Calculated properties

HSE06 on r2SCAN geometries run on amorphous InGaZnO4 of low density (4.75 g/cm³), In atom (neighbours O at 2.08, 2.12, 2.25 and 2.32 Å; nearest metal Ga at 2.95 Å; 1.89 Å from the defect) with the most spin in its sphere at an O vacancy (charge +1; the missing O was bonded to 1 In and 2 Zn; nearest metals In at 1.9 Å, Zn at 2.4 Å, Zn at 2.7 Å, Ga at 3.2 Å and Ga at 3.4 Å) (remark: a learned potential made the glass; this form is never the stable one in HSE06) finished: spin-up minus spin-down s-electron count in the atomic PAW sphere = 0.174 electrons, p-electron spin moment of the atom within its PAW sphere = 0.082 electrons, local d spin magnetization in the PAW sphere = 0.007 electrons